interstitial metal atom, In, in organosilicate low-k dielectric (SiCOH) with [CH3]/[Si] = 2/3, charge q = +2, EF − E_VBM = Eg/2, mean of the per-cell minimum-energy sites | HSE06 on r2SCAN geometries (remark: not checked against measurements; the glass is a bond-switching model) | solution energy (against a free In atom): 1.95 eV